First-principles data

According to r²SCAN, KCrSe2 in R-3m (at 300 K) has a κL ∥ a (within one 100 nm grain) of 6.3 W m-1 K-1, an intragrain lattice thermal conductivity along b for a grain size of 100 nm of 6.3 W m-1 K-1 and a single-grain lattice thermal conductivity κl (c axis, 100 nm grain) of 3.3 W m-1 K-1.
According to r²SCAN, ScP₅ in #11 (at T = 600 K) has a κL ∥ a (within one 100 nm grain) of 2.8 W m-1 K-1, an intragrain lattice thermal conductivity along b for a grain size of 100 nm of 4.2 W m-1 K-1 and a single-grain lattice thermal conductivity κl (c axis, 100 nm grain) of 4.1 W m-1 K-1.
According to r2SCAN+rVV10, SrSnOTe in #62 (at T = 300 K) has a κL ∥ a (within one 100 nm grain) of 0.83 W m-1 K-1, an intragrain lattice thermal conductivity along b for a grain size of 100 nm of 1.4 W m-1 K-1 and a single-grain lattice thermal conductivity κl (c axis, 100 nm grain) of 0.84 W m-1 K-1.
At the r2SCAN+rVV10 level, Ba₄Ga₂Te₂S₅ in #127 (at T = 300 K) shows a κL ∥ a (within one 100 nm grain) of 1.2 W m-1 K-1, an intragrain lattice thermal conductivity along b for a grain size of 100 nm of 1.2 W m-1 K-1 and a single-grain lattice thermal conductivity κl (c axis, 100 nm grain) of 1.4 W m-1 K-1.
According to r²SCAN, La₂O₂(CN₂) in #164 (at T = 300 K) has a κL ∥ a (within one 100 nm grain) of 6.4 W m-1 K-1, an intragrain lattice thermal conductivity along b for a grain size of 100 nm of 6.4 W m-1 K-1 and a single-grain lattice thermal conductivity κl (c axis, 100 nm grain) of 3.0 W m-1 K-1.
According to r2SCAN+rVV10, SrCaSn2Te4 in P2/m (at 300 K) has a κL ∥ a (within one 100 nm grain) of 1.2 W m-1 K-1, an intragrain lattice thermal conductivity along b for a grain size of 100 nm of 1.2 W m-1 K-1 and a single-grain lattice thermal conductivity κl (c axis, 100 nm grain) of 1.2 W m-1 K-1.
According to r²SCAN, KScH₂As₂O₈ in #15 (at T = 300 K) has a κL ∥ a (within one 100 nm grain) of 0.95 W m-1 K-1, an intragrain lattice thermal conductivity along b for a grain size of 100 nm of 1.2 W m-1 K-1 and a single-grain lattice thermal conductivity κl (c axis, 100 nm grain) of 1.6 W m-1 K-1.
According to r2SCAN+rVV10, ZnAlSbTe in #160 (at T = 600 K) has a κL ∥ a (within one 100 nm grain) of 4.2 W m-1 K-1, an intragrain lattice thermal conductivity along b for a grain size of 100 nm of 4.2 W m-1 K-1 and a single-grain lattice thermal conductivity κl (c axis, 100 nm grain) of 3.3 W m-1 K-1.
According to r²SCAN, CaGa₂P₂ in #194 (at T = 300 K) has a κL ∥ a (within one 100 nm grain) of 6.6 W m-1 K-1, an intragrain lattice thermal conductivity along b for a grain size of 100 nm of 6.6 W m-1 K-1 and a single-grain lattice thermal conductivity κl (c axis, 100 nm grain) of 4.8 W m-1 K-1.
According to r2SCAN+U, CoAs₂O₆ in #162 (at T = 600 K) has a κL ∥ a (within one 100 nm grain) of 8.2 W m-1 K-1, an intragrain lattice thermal conductivity along b for a grain size of 100 nm of 8.2 W m-1 K-1 and a single-grain lattice thermal conductivity κl (c axis, 100 nm grain) of 4.2 W m-1 K-1.
According to r²SCAN, TaO₂ in #61 (at T = 600 K) has a κL ∥ a (within one 100 nm grain) of 3.7 W m-1 K-1, an intragrain lattice thermal conductivity along b for a grain size of 100 nm of 3.8 W m-1 K-1 and a single-grain lattice thermal conductivity κl (c axis, 100 nm grain) of 4.0 W m-1 K-1.
At the r2SCAN+U level, Ti₂V₄O₉ in #165 (at T = 600 K) shows a κL ∥ a (within one 100 nm grain) of 5.3 W m-1 K-1, an intragrain lattice thermal conductivity along b for a grain size of 100 nm of 5.3 W m-1 K-1 and a single-grain lattice thermal conductivity κl (c axis, 100 nm grain) of 4.8 W m-1 K-1.
According to r²SCAN, KCrS2 in R-3m (at 600 K) has a κL ∥ a (within one 100 nm grain) of 4.7 W m-1 K-1, an intragrain lattice thermal conductivity along b for a grain size of 100 nm of 4.7 W m-1 K-1 and a single-grain lattice thermal conductivity κl (c axis, 100 nm grain) of 2.0 W m-1 K-1.
At the r2SCAN+U level, CoIn2SnO6 in R3 (at 600 K) shows a κL ∥ a (within one 100 nm grain) of 3.3 W m-1 K-1, an intragrain lattice thermal conductivity along b for a grain size of 100 nm of 3.3 W m-1 K-1 and a single-grain lattice thermal conductivity κl (c axis, 100 nm grain) of 3.1 W m-1 K-1.
At the r2SCAN+rVV10 level, SrCaZnAs₂ in #36 (at T = 300 K) shows a κL ∥ a (within one 100 nm grain) of 2.6 W m-1 K-1, an intragrain lattice thermal conductivity along b for a grain size of 100 nm of 1.4 W m-1 K-1 and a single-grain lattice thermal conductivity κl (c axis, 100 nm grain) of 1.8 W m-1 K-1.
At the r²SCAN level, AuIrS2 in R-3m (at 300 K) shows a κL ∥ a (within one 100 nm grain) of 16 W m-1 K-1, an intragrain lattice thermal conductivity along b for a grain size of 100 nm of 16 W m-1 K-1 and a single-grain lattice thermal conductivity κl (c axis, 100 nm grain) of 14 W m-1 K-1.
According to r²SCAN, YCoB2 in Pnma (at 300 K) has a κL ∥ a (within one 100 nm grain) of 12 W m-1 K-1, an intragrain lattice thermal conductivity along b for a grain size of 100 nm of 14 W m-1 K-1 and a single-grain lattice thermal conductivity κl (c axis, 100 nm grain) of 13 W m-1 K-1.
According to r²SCAN, CuAlZrS₄ in #74 (at T = 300 K) has a κL ∥ a (within one 100 nm grain) of 2.1 W m-1 K-1, an intragrain lattice thermal conductivity along b for a grain size of 100 nm of 2.1 W m-1 K-1 and a single-grain lattice thermal conductivity κl (c axis, 100 nm grain) of 1.5 W m-1 K-1.
At the r2SCAN+rVV10 level, Bi₂GeSe₄ in #160 (at T = 300 K) shows a κL ∥ a (within one 100 nm grain) of 1.8 W m-1 K-1, an intragrain lattice thermal conductivity along b for a grain size of 100 nm of 1.8 W m-1 K-1 and a single-grain lattice thermal conductivity κl (c axis, 100 nm grain) of 0.30 W m-1 K-1.
According to r2SCAN+U, W(PO4)F in C2/c (at 600 K) has a κL ∥ a (within one 100 nm grain) of 1.8 W m-1 K-1, an intragrain lattice thermal conductivity along b for a grain size of 100 nm of 1.4 W m-1 K-1 and a single-grain lattice thermal conductivity κl (c axis, 100 nm grain) of 1.9 W m-1 K-1.
At the r²SCAN level, CuCrZrS₄ in #8 (at T = 300 K) shows a κL ∥ a (within one 100 nm grain) of 1.1 W m-1 K-1, an intragrain lattice thermal conductivity along b for a grain size of 100 nm of 3.2 W m-1 K-1 and a single-grain lattice thermal conductivity κl (c axis, 100 nm grain) of 1.8 W m-1 K-1.
According to r²SCAN, Zn₃GaAlSe₆ in #146 (at T = 600 K) has a κL ∥ a (within one 100 nm grain) of 1.7 W m-1 K-1, an intragrain lattice thermal conductivity along b for a grain size of 100 nm of 1.7 W m-1 K-1 and a single-grain lattice thermal conductivity κl (c axis, 100 nm grain) of 1.9 W m-1 K-1.
At the r²SCAN level, NaBa₃PaO₆ in #167 (at T = 300 K) shows a κL ∥ a (within one 100 nm grain) of 1.7 W m-1 K-1, an intragrain lattice thermal conductivity along b for a grain size of 100 nm of 1.7 W m-1 K-1 and a single-grain lattice thermal conductivity κl (c axis, 100 nm grain) of 2.0 W m-1 K-1.
According to r2SCAN+rVV10, Sr₃AsP in #14 (at T = 300 K) has a κL ∥ a (within one 100 nm grain) of 1.2 W m-1 K-1, an intragrain lattice thermal conductivity along b for a grain size of 100 nm of 0.97 W m-1 K-1 and a single-grain lattice thermal conductivity κl (c axis, 100 nm grain) of 1.2 W m-1 K-1.
At the r2SCAN+U level, CaMgCoF₆ in #163 (at T = 300 K) shows a κL ∥ a (within one 100 nm grain) of 5.0 W m-1 K-1, an intragrain lattice thermal conductivity along b for a grain size of 100 nm of 5.0 W m-1 K-1 and a single-grain lattice thermal conductivity κl (c axis, 100 nm grain) of 3.6 W m-1 K-1.
At the r²SCAN level, Sr₂CrN₃ in #2 (at T = 300 K) shows a κL ∥ a (within one 100 nm grain) of 2.2 W m-1 K-1, an intragrain lattice thermal conductivity along b for a grain size of 100 nm of 3.0 W m-1 K-1 and a single-grain lattice thermal conductivity κl (c axis, 100 nm grain) of 3.2 W m-1 K-1.
At the r2SCAN+U level, SrCoGe₂O₆ in #15 (at T = 600 K) shows a κL ∥ a (within one 100 nm grain) of 2.2 W m-1 K-1, an intragrain lattice thermal conductivity along b for a grain size of 100 nm of 2.0 W m-1 K-1 and a single-grain lattice thermal conductivity κl (c axis, 100 nm grain) of 2.5 W m-1 K-1.
According to r2SCAN+rVV10, Sr₂CaAs₂ in #72 (at T = 300 K) has a κL ∥ a (within one 100 nm grain) of 1.4 W m-1 K-1, an intragrain lattice thermal conductivity along b for a grain size of 100 nm of 1.0 W m-1 K-1 and a single-grain lattice thermal conductivity κl (c axis, 100 nm grain) of 1.5 W m-1 K-1.
At the r2SCAN+U level, AgPdCrO₄ in #74 (at T = 300 K) shows a κL ∥ a (within one 100 nm grain) of 4.9 W m-1 K-1, an intragrain lattice thermal conductivity along b for a grain size of 100 nm of 5.5 W m-1 K-1 and a single-grain lattice thermal conductivity κl (c axis, 100 nm grain) of 4.0 W m-1 K-1.
According to r²SCAN, Ag₄GeP₁₀ in #160 (at T = 300 K) (remark: metallic, and in good metals electrons carry most of the heat; the lattice part leaves out scattering by electrons, so may be too high) has a κL ∥ a (within one 100 nm grain) of 1.3 W m-1 K-1, an intragrain lattice thermal conductivity along b for a grain size of 100 nm of 1.3 W m-1 K-1 and a single-grain lattice thermal conductivity κl (c axis, 100 nm grain) of 1.1 W m-1 K-1.
At the r2SCAN+rVV10 level, suredaite (PbSnS₃) (at T = 300 K) shows a κL ∥ a (within one 100 nm grain) of 0.68 W m-1 K-1, an intragrain lattice thermal conductivity along b for a grain size of 100 nm of 2.5 W m-1 K-1 and a single-grain lattice thermal conductivity κl (c axis, 100 nm grain) of 0.70 W m-1 K-1.
According to r²SCAN, AgScSi2O6 in C2/c (at 300 K) has a κL ∥ a (within one 100 nm grain) of 2.2 W m-1 K-1, an intragrain lattice thermal conductivity along b for a grain size of 100 nm of 2.0 W m-1 K-1 and a single-grain lattice thermal conductivity κl (c axis, 100 nm grain) of 4.2 W m-1 K-1.